1. PaHg<sub>3</sub>Te<sub>2</sub>Cl<sub>6</sub> (P2<sub>1</sub>/c): r2SCAN+rVV10 V<sub>zz</sub> at the Te nucleus -17.6 ×10²¹ V/m², tellurium electric field gradient (EFG) asymmetry parameter 0.23
2. NiZr<sub>2</sub>As<sub>2</sub> (P6<sub>3</sub>/mmc): r2SCAN meta-GGA V<sub>zz</sub> at the Zr nucleus -0.83 ×10²¹ V/m², zirconium electric field gradient (EFG) asymmetry parameter 0.00, magnitude of e²qQ/h at the Zr site 3.51 MHz, highest nuclear quadrupole resonance frequency of zirconium 1.05 MHz, V<sub>zz</sub> at the Ni nucleus -1.79 ×10²¹ V/m², nickel electric field gradient (EFG) asymmetry parameter 0.00
3. Na2ZnSi2O6 (C2/c): r2SCAN meta-GGA V<sub>zz</sub> at the Na nucleus 1.73 ×10²¹ V/m², sodium electric field gradient (EFG) asymmetry parameter 0.82, magnitude of e²qQ/h at the Na site 4.34 MHz, highest nuclear quadrupole resonance frequency of sodium 2.40 MHz, V<sub>zz</sub> at the Zn nucleus 4.21 ×10²¹ V/m², zinc electric field gradient (EFG) asymmetry parameter 0.32
4. Pu<sub>3</sub>TlRb<sub>3</sub>Se<sub>8</sub> (R-3m): r2SCAN+rVV10 V<sub>zz</sub> at the Rb nucleus -4.56 ×10²¹ V/m², rubidium electric field gradient (EFG) asymmetry parameter 0.52, magnitude of e²qQ/h at the Rb site 14.7 MHz, highest nuclear quadrupole resonance frequency of rubidium 7.68 MHz, V<sub>zz</sub> at the Tl nucleus 0.36 ×10²¹ V/m², thallium electric field gradient (EFG) asymmetry parameter 0.00